Simulation summary

Task: estimate the HSEsol result for Sc substituting for Ge in Ti5Ge3 [P63/mcm] (1 in 12).
Answer: density of states within about 0.4 eV of the Fermi level 0.484 states/eV per atom

Q: What does r2SCAN meta-GGA give for the (10-11) surface of Ta6Nb [R-3] (8.2 Å film)?
A: The work function is 3.97 eV.